First-principles data

InP [F-43m], interstitial Cu at the P core of the 30° Shockley partial, Burgers vector 1/6⟨112⟩, line along ⟨110⟩, glide plane (111), core structure: glide set, with its core atoms paired along the line, one defect per 16.7 Å of line / HSE06 on r²SCAN geometries (remark: not checked against measurements) / ground-state charge of the core-segregated defect with EF at the middle of the band gap -1 e / most stable charge state in the bulk with the Fermi level at mid-gap 1 e
SiC [F-43m, no. 216], Ni_Si at the Si core of the 90° Shockley partial dislocation, Burgers vector 1/6⟨112⟩, line along ⟨110⟩, glide plane (111), core structure: glide set, with the double-period reconstruction, one defect per 12.3 Å of line / HSE06 on r²SCAN geometries (remark: not checked against measurements) / ground-state charge of the core-segregated defect with EF at the middle of the band gap 0.00 e / most stable charge state in the bulk with the Fermi level at mid-gap -1 e / charge transition level ε(+2/0) at the dislocation core, relative to the bulk VBM 0.96 eV / charge transition level ε(0/-1) at the dislocation core, relative to the bulk VBM 1.61 eV / ε(+2/+1) − E_VBM in the bulk 0.06 eV / ε(+1/0) − E_VBM in the bulk 0.50 eV